First-principles data

Compound & Space group & Case & Functional & Result \\
\hline
GePdTi & P-6m2 & - & GGA-PBEsol & isotropic aggregate V$_{P}$ 5.510 km s⁻¹; transverse acoustic velocity v$_{T}$ in polycrystalline form 2.812 km s⁻¹; θ$_{D}$^el 379.9 K \\
LiZrRhGe & F-43m & - & PET-OMAD-S (machine-learned potential) & isotropic aggregate V$_{P}$ 5.296 km s⁻¹; transverse acoustic velocity v$_{T}$ in polycrystalline form 2.700 km s⁻¹; θ$_{D}$^el 366.5 K \\
CoGaMo$_{4}$S$_{8}$ & F-43m & - & MACE-MPA-0 (machine-learned potential) & isotropic aggregate V$_{P}$ 6.211 km s⁻¹; transverse acoustic velocity v$_{T}$ in polycrystalline form 2.983 km s⁻¹; θ$_{D}$^el 387.5 K \\
AuSe$_{4}$W$_{2}$ & Fd-3m & - & PET-OMat-S (machine-learned potential) & isotropic aggregate V$_{P}$ 3.303 km s⁻¹; transverse acoustic velocity v$_{T}$ in polycrystalline form 1.110 km s⁻¹; θ$_{D}$^el 133.6 K \\
NpS & Pm-3m & - & MACE-MPA-0 (machine-learned potential) & isotropic aggregate V$_{P}$ 3.556 km s⁻¹; transverse acoustic velocity v$_{T}$ in polycrystalline form 1.688 km s⁻¹; θ$_{D}$^el 209.9 K \\
GeHfIrMn & F-43m & - & MACE-MPA-0+D3(BJ) (machine-learned potential) & isotropic aggregate V$_{P}$ 4.128 km s⁻¹; transverse acoustic velocity v$_{T}$ in polycrystalline form 1.511 km s⁻¹; θ$_{D}$^el 207.0 K \\
ordered In$_{0.2}$Ga$_{0.4}$Al$_{0.4}$P & C222 & - & SevenNet-l3i5 (machine-learned potential) & isotropic aggregate V$_{P}$ 5.902 km s⁻¹; transverse acoustic velocity v$_{T}$ in polycrystalline form 3.301 km s⁻¹; θ$_{D}$^el 391.2 K \\
ordered MgCd$_{0.25}$Hg$_{0.75}$LaIn & P-43m & - & PET-OMat-S (machine-learned potential) & isotropic aggregate V$_{P}$ 3.232 km s⁻¹; transverse acoustic velocity v$_{T}$ in polycrystalline form 1.590 km s⁻¹; θ$_{D}$^el 178.4 K \\
WZn$_{12}$ & Im-3 & - & PET-OMat-S (machine-learned potential) & isotropic aggregate V$_{P}$ 3.515 km s⁻¹; transverse acoustic velocity v$_{T}$ in polycrystalline form 1.228 km s⁻¹; θ$_{D}$^el 165.4 K \\
Al$_{6}$AsP$_{4}$Sb & C222 & - & r²SCAN & isotropic aggregate V$_{P}$ 6.883 km s⁻¹; transverse acoustic velocity v$_{T}$ in polycrystalline form 3.927 km s⁻¹; θ$_{D}$^el 462.1 K \\
Al$_{2}$Mn & P4/mmm & - & GGA-PBEsol & isotropic aggregate V$_{P}$ 7.421 km s⁻¹; transverse acoustic velocity v$_{T}$ in polycrystalline form 4.485 km s⁻¹; θ$_{D}$^el 590.9 K \\
ordered Ta$_{0.625}$Nb$_{0.375}$ & Im-3m & - & GGA-PBEsol & isotropic aggregate V$_{P}$ 4.443 km s⁻¹; transverse acoustic velocity v$_{T}$ in polycrystalline form 2.031 km s⁻¹; θ$_{D}$^el 262.0 K \\
Au$_{2}$PbSn$_{3}$ & Pn-3m & - & PET-OMat-S (machine-learned potential) & isotropic aggregate V$_{P}$ 2.425 km s⁻¹; transverse acoustic velocity v$_{T}$ in polycrystalline form 0.463 km s⁻¹; θ$_{D}$^el 52.51 K \\
As$_{2}$Ga$_{2}$InSb & P3m1 & - & GGA-PBEsol & isotropic aggregate V$_{P}$ 4.240 km s⁻¹ \\
AuLa & Pm-3m & - & GGA-PBEsol & isotropic aggregate V$_{P}$ 3.019 km s⁻¹; transverse acoustic velocity v$_{T}$ in polycrystalline form 1.279 km s⁻¹; θ$_{D}$^el 146.1 K \\
ZrSi5N8 & F-43m & - & SevenNet-0+D3(BJ) (machine-learned potential) & isotropic aggregate V$_{P}$ 9.819 km s⁻¹; transverse acoustic velocity v$_{T}$ in polycrystalline form 4.466 km s⁻¹; θ$_{D}$^el 713.9 K \\
YGa12 & Fm-3m & - & PET-MAD-S 1.6 (machine-learned potential) & isotropic aggregate V$_{P}$ 4.459 km s⁻¹; transverse acoustic velocity v$_{T}$ in polycrystalline form 2.624 km s⁻¹; θ$_{D}$^el 308.1 K \\
MgAlBr6 & Fm-3m & - & MACE-MPA-0 (machine-learned potential) & isotropic aggregate V$_{P}$ 3.072 km s⁻¹; transverse acoustic velocity v$_{T}$ in polycrystalline form 1.090 km s⁻¹; θ$_{D}$^el 113.3 K \\
Pt$_{7}$Sn & Fm-3m & - & PET-OMat-S (machine-learned potential) & isotropic aggregate V$_{P}$ 3.618 km s⁻¹; transverse acoustic velocity v$_{T}$ in polycrystalline form 1.266 km s⁻¹; θ$_{D}$^el 169.6 K \\
La3Hg3Bi4 & I-43d & - & MACE-MPA-0 (machine-learned potential) & isotropic aggregate V$_{P}$ 2.582 km s⁻¹; transverse acoustic velocity v$_{T}$ in polycrystalline form 1.162 km s⁻¹; θ$_{D}$^el 124.6 K \\
CoFe$_{3}$Ni$_{2}$ & C2/m & - & GGA-PBEsol & isotropic aggregate V$_{P}$ 5.891 km s⁻¹; transverse acoustic velocity v$_{T}$ in polycrystalline form 3.120 km s⁻¹; θ$_{D}$^el 470.2 K \\
CaS$_{3}$Sn & Pm-3m & under 12 GPa pressure & SevenNet-0 (machine-learned potential) & isotropic aggregate V$_{P}$ 6.224 km s⁻¹; transverse acoustic velocity v$_{T}$ in polycrystalline form 2.811 km s⁻¹; θ$_{D}$^el 339.0 K \\
NiTa$_{3}$ & Pm-3n & with the lattice vectors of Ta$_{3}$Pd & SevenNet-0 (machine-learned potential) & isotropic aggregate V$_{P}$ 3.709 km s⁻¹; transverse acoustic velocity v$_{T}$ in polycrystalline form 1.492 km s⁻¹; θ$_{D}$^el 193.4 K \\
Lu$_{5}$TiZn$_{6}$ & Immm & with the lattice vectors of Y$_{5}$TiZn$_{6}$ & GGA-PBEsol & isotropic aggregate V$_{P}$ 3.451 km s⁻¹; transverse acoustic velocity v$_{T}$ in polycrystalline form 1.968 km s⁻¹; θ$_{D}$^el 238.1 K \\